At the DFT (PBEsol) level, TaNbMo2Al12 [Pmmm] shows a density of states within about 0.4 eV of the Fermi energy of 0.406 states/eV per atom.

At the r2SCAN meta-GGA level, intermetallic Pd5AuAl9 [C2/m, no. 12] (two dopants in close proximity) shows a density of states within about 0.4 eV of the Fermi energy of 0.207 states/eV per atom and a pairwise interaction energy ΔE_int (positive = repulsive) of 0.102 eV.

At the DFT (PBEsol) level, Ti [Cmcm, no. 63] shows a density of states within about 0.4 eV of the Fermi energy of 1.244 states/eV per atom.

According to DFT (PBEsol), Mo_Nb (3-fold site) in tantalum niobium nitride Ta2NbN3 [P3, no. 143] (on 1 of 6 sublattice sites) has a density of states within about 0.4 eV of the Fermi energy of 0.165 states/eV per atom.

At the vdW-DF-C09 level, a neutral Al vacancy in AlCu [P-6m2] (36-atom cell) (remark: doubtful) shows a density of states within about 0.4 eV of the Fermi energy of 0.221 states/eV per atom.

At the DFT (PBEsol) level, intermetallic Ru2Ni [P-3m1, no. 164] shows a density of states within about 0.4 eV of the Fermi energy of 1.291 states/eV per atom.

According to DFT (PBEsol), LiAg [P4/mmm] (remark: doubtful) has a density of states within about 0.4 eV of the Fermi energy of 0.266 states/eV per atom.

According to r2SCAN meta-GGA, a neutral Ru vacancy in TiRuO4 [P-421m] (24-atom cell) (remark: doubtful: the average over energy may be far from the value at the Fermi level itself, and can even change the other way) has a density of states within about 0.4 eV of the Fermi energy of 0.474 states/eV per atom.

According to DFT (PBEsol), intermetallic Hf4ZrAl3 [P-6m2, no. 187] has a density of states within about 0.4 eV of the Fermi energy of 0.774 states/eV per atom and a mixing energy relative to HfZr and HfAl in the P-6m2 structure of -65.85 meV per atom.

According to DFT (PBEsol), Nb2CuAl [Pmmm] has a density of states within about 0.4 eV of the Fermi energy of 0.648 states/eV per atom.

According to DFT (PBEsol), a neutral S vacancy in Hf2S [P63/mmc] (24-atom cell) has a density of states within about 0.4 eV of the Fermi energy of 0.482 states/eV per atom.

At the DFT (PBEsol) level, CsErSe4 [P4/nbm] (remark: not the ground state) shows a density of states within about 0.4 eV of the Fermi energy of 0.892 states/eV per atom, a degree of spin polarisation around EF of -79.54 % and a largest local magnetic moment (spin contribution) of 2.640 μ_B.

According to DFT (PBE), Pd_Ag in Ag (with 6.25% palladium) has a density of states within about 0.4 eV of the Fermi energy of 0.288 states/eV per atom.

At the DFT (PBEsol) level, F_O in rhombohedral V2O3 (on 1 of 24 sublattice sites) shows a density of states within about 0.4 eV of the Fermi energy of 0.535 states/eV per atom, a degree of spin polarisation around EF of 22.23 %, a total spin moment per cell of 17.8 μ_B and a largest local magnetic moment (spin contribution) of 0.970 μ_B.

According to DFT (PBEsol), TaNb3CN3 [Pmm2] has a density of states within about 0.4 eV of the Fermi energy of 0.339 states/eV per atom, a Hill shear modulus of 206.8 GPa and a Young's modulus E in the Hill approximation of 512.9 GPa.

According to rVV10, Cd substituting for Ga in InGaNSb [R3m] (1 in 7) has a density of states within about 0.4 eV of the Fermi energy of 0.258 states/eV per atom.

According to DFT (PBEsol), a neutral Al-on-Pt antisite in RhPtAl2 [P4/mmm] (under -2.25% of biaxial strain in the (001) plane, 32-atom cell) has a density of states within about 0.4 eV of the Fermi energy of 0.424 states/eV per atom.

At the DFT (PBEsol) level, intermetallic YCu2Er [Fm-3m, no. 225] shows a density of states within about 0.4 eV of the Fermi energy of 1.665 states/eV per atom, a degree of spin polarisation around EF of -62.55 % and a largest local magnetic moment (spin contribution) of 2.545 μ_B.

According to r2SCAN meta-GGA, neutral V_B (site 1 of 2) in rhombohedral MoB2 (supercell size: 24 atoms) has a density of states within about 0.4 eV of the Fermi energy of 0.336 states/eV per atom.

At the PBE+D3(BJ) level, WTaSe3Te [P3m1, no. 156] (remark: doubtful) shows a density of states within about 0.4 eV of the Fermi energy of 0.462 states/eV per atom.

According to DFT-LDA, neutral Al_Mo in titanium molybdenum aluminum carbide TiMoAlC [P-6m2, no. 187] (supercell size: 32 atoms) has a density of states within about 0.4 eV of the Fermi energy of 0.459 states/eV per atom.

According to GFN1-xTB (tight binding), In_W in niobium tungsten sulfide NbWS4 [P-3m1, no. 164] (with 16.7% indium) (remark: doubtful: it relaxed to a cell whose proportions differ from the given one's by over 8%) has a density of states within about 0.4 eV of the Fermi energy of 0.623 states/eV per atom.

At the DFT (PBEsol) level, the zirconium titanium nitride Zr2Ti3N5 [R-3m, no. 166] shows a density of states within about 0.4 eV of the Fermi energy of 0.381 states/eV per atom.

At the DFT-LDA level, Sn_Nb (14-fold site) in intermetallic TiNb2Mo4 [Cm, no. 8] (on 1 of 8 sublattice sites) shows a density of states within about 0.4 eV of the Fermi energy of 0.789 states/eV per atom.

According to DFT (PBEsol), the scandium sulfide ScS [Immm, no. 71] has a density of states within about 0.4 eV of the Fermi energy of 0.508 states/eV per atom, a direction-averaged ωp of 6.773 eV and a product of resistivity and electron mean free path, averaged over directions of 8.538 10⁻¹⁶ Ω m².

According to DFT-LDA, the titanium vanadium silicide TiVSi4 [P21/m, no. 11] has a density of states within about 0.4 eV of the Fermi energy of 0.499 states/eV per atom.

At the DFT (PBEsol) level, neutral V_Al in thorium aluminum hydride Th2AlH4 [I4/mcm, no. 140] (supercell size: 42 atoms) shows a density of states within about 0.4 eV of the Fermi energy of 0.376 states/eV per atom.

According to AM05, Sn_Cr in fcc CrH2 (on 1 of 8 sublattice sites) (remark: not the ground state) has a density of states within about 0.4 eV of the Fermi energy of 0.423 states/eV per atom, a degree of spin polarisation around EF of 36.04 %, a total spin moment per cell of 19.36 μ_B and a largest local magnetic moment (spin contribution) of 2.574 μ_B.

At the revPBE+D3(BJ) level, neutral V_Sn in GeSiCSn [R3m, no. 160] (supercell size: 28 atoms) shows a density of states within about 0.4 eV of the Fermi energy of 0.251 states/eV per atom.

At the DFT (PBE) level, B6N3SbP2 [P31m, no. 157] shows a density of states within about 0.4 eV of the Fermi energy of 0.057 states/eV per atom and a maximum zone-centre phonon frequency ω_max of the modelled cell of 934.2 1/cm.

At the r2SCAN meta-GGA level, ZrMoTi6S16 [Immm] shows a density of states within about 0.4 eV of the Fermi energy of 0.322 states/eV per atom and a mixing energy relative to ZrTi3S8 and MoTi3S8 in the Cmmm structure of 6.057 meV per atom.

At the r²SCAN+rVV10 level, N_C in zirconium carbide Zr3C2 [R-3c, no. 167] (with 6.25% nitrogen) shows a density of states within about 0.4 eV of the Fermi energy of 0.570 states/eV per atom.